1. 4H-SiC, diffusion of Si-site Ge via Si vacancies, path: the lowest for long-range travel, charge 0: DFT-PBEsol (remark: a rival form or path lies close; the pair may not be bound; not checked against measurements) migration volume ΔV_m = ∂E_m/∂P 10.0 Å³
2. 2H-AlN, Si hopping between interstitial positions, path: the lowest for long-range travel within one plane, charge 0: DFT-r2SCAN (remark: a rival form or path lies close; not checked against measurements) migration volume ΔV_m = ∂E_m/∂P -1.7 Å³, biaxial strain sensitivity of the activation energy for migration, (001) plane, tension positive 100 meV/%, lower limit over orientations of the slope of hopping barrier versus tensile strain, uniaxial loading along [100] -51 meV/%, highest change in migration barrier per unit tensile strain over all orientations, uniaxial stress along [100] 145 meV/%
3. zinc-blende GaAs, diffusion of Ga-site Si via Ga vacancies, path: the lowest for long-range travel, charge -2: DFT-HSE06 (remark: the same calculation in r2SCAN missed its lab check) migration volume ΔV_m = ∂E_m/∂P -1.7 Å³, dE_m/dε for in-plane biaxial strain, (001) plane (ε > 0 in tension, min. over orientations) -45 meV/%, dE_m/dε for in-plane biaxial strain, (001) plane (ε > 0 in tension, max. over orientations) 115 meV/%, lower limit over orientations of the slope of hopping barrier versus tensile strain, uniaxial loading along [110] -26 meV/%, highest change in migration barrier per unit tensile strain over all orientations, uniaxial stress along [110] 61 meV/%
4. α-Ge, W hopping between interstitial positions, path: the lowest for long-range travel, charge 0: DFT-HSE06 (remark: a change of spin could lower the barrier; a rival form or path lies close; the same calculation in r2SCAN missed its lab check) migration volume ΔV_m = ∂E_m/∂P 19.5 Å³, dE_m/dε for in-plane biaxial strain, (001) plane (ε > 0 in tension, min. over orientations) -118 meV/%, dE_m/dε for in-plane biaxial strain, (001) plane (ε > 0 in tension, max. over orientations) -108 meV/%, lower limit over orientations of the slope of hopping barrier versus tensile strain, uniaxial loading along [110] -81 meV/%, highest change in migration barrier per unit tensile strain over all orientations, uniaxial stress along [110] -35 meV/%
5. W (Im-3m), F hopping between interstitial positions, path: the lowest for long-range travel: DFT-PBEsol (remark: this method missed its lab check) migration volume ΔV_m = ∂E_m/∂P 0.2 Å³, dE_m/dε for in-plane biaxial strain, (110) plane (ε > 0 in tension, min. over orientations) -140 meV/%, dE_m/dε for in-plane biaxial strain, (110) plane (ε > 0 in tension, max. over orientations) 34 meV/%, lower limit over orientations of the slope of hopping barrier versus tensile strain, uniaxial loading along [100] -69 meV/%, highest change in migration barrier per unit tensile strain over all orientations, uniaxial stress along [100] 32 meV/%
6. monoclinic HfO2 (P21/c), Ag migration by the interstitial mechanism, path: the lowest for long-range travel within one plane, charge +2: DFT-PBEsol (remark: a rival form or path lies close; not checked against measurements) migration volume ΔV_m = ∂E_m/∂P 5.0 Å³
7. cubic GaP, diffusion of Ga-site Al via Ga vacancies, path: the lowest for long-range travel, charge -3: DFT-PBEsol (remark: a rival form or path lies close; not checked against measurements) migration volume ΔV_m = ∂E_m/∂P 1.0 Å³, dE_m/dε for in-plane biaxial strain, (001) plane (ε > 0 in tension, min. over orientations) -49 meV/%, dE_m/dε for in-plane biaxial strain, (001) plane (ε > 0 in tension, max. over orientations) 79 meV/%, lower limit over orientations of the slope of hopping barrier versus tensile strain, uniaxial loading along [110] -25 meV/%, highest change in migration barrier per unit tensile strain over all orientations, uniaxial stress along [110] 55 meV/%
8. diamond cubic Si (Fd-3m), Mo hopping between interstitial positions, path: the lowest for long-range travel, charge 0: DFT-r2SCAN (remark: a change of spin could lower the barrier; this method missed its lab check) migration volume ΔV_m = ∂E_m/∂P 15.1 Å³, dE_m/dε for in-plane biaxial strain, (001) plane (ε > 0 in tension, min. over orientations) -126 meV/%, dE_m/dε for in-plane biaxial strain, (001) plane (ε > 0 in tension, max. over orientations) -95 meV/%, lower limit over orientations of the slope of hopping barrier versus tensile strain, uniaxial loading along [110] -70 meV/%, highest change in migration barrier per unit tensile strain over all orientations, uniaxial stress along [110] -19 meV/%
9. Al (Fm-3m), O migration by the interstitial mechanism, path: the lowest for long-range travel: DFT-r2SCAN (remark: the same calculation in PBEsol missed its lab check) migration volume ΔV_m = ∂E_m/∂P 2.0 Å³, dE_m/dε for in-plane biaxial strain, (111) plane (ε > 0 in tension, min. over orientations) -21 meV/%, dE_m/dε for in-plane biaxial strain, (111) plane (ε > 0 in tension, max. over orientations) -6 meV/%, lower limit over orientations of the slope of hopping barrier versus tensile strain, uniaxial loading along [100] -24 meV/%, highest change in migration barrier per unit tensile strain over all orientations, uniaxial stress along [100] 36 meV/%
10. InGaZnO4 (P2/m), Ag migration by the interstitial mechanism, with its cations ordered, path: the lowest for long-range travel along one line, charge +1: DFT-r2SCAN (remark: a rival form or path lies close; energies and stresses disagree on it; not checked against measurements) migration volume ΔV_m = ∂E_m/∂P -4.0 Å³
11. alpha-quartz GeO2 (P3121), H migration by the interstitial mechanism, path: the lowest for long-range travel, charge +1: DFT-PBEsol (remark: a rival form or path lies close; not checked against measurements) migration volume ΔV_m = ∂E_m/∂P -2.8 Å³, biaxial strain sensitivity of the activation energy for migration, (001) plane, tension positive 15 meV/%, lower limit over orientations of the slope of hopping barrier versus tensile strain, uniaxial loading along [100] -15 meV/%, highest change in migration barrier per unit tensile strain over all orientations, uniaxial stress along [100] 27 meV/%
12. MnP-type NiSi, diffusion of Si-site Ge via Si vacancies, path: the lowest for long-range travel along one line: DFT-PBEsol (remark: a rival form or path lies close; not checked against measurements) migration volume ΔV_m = ∂E_m/∂P 5.1 Å³, biaxial strain sensitivity of the activation energy for migration, (001) plane, tension positive -82 meV/%, dE_m/dε (uniaxial stress ∥ [100], tensile ε > 0) -57 meV/%